{"formula": "Ca3AgMg2", "sg": "P4/mmm", "case": "on the lattice of Ca3AgIn2", "xc": "HSE06", "theoretical band gap Eg [eV]": 0.00}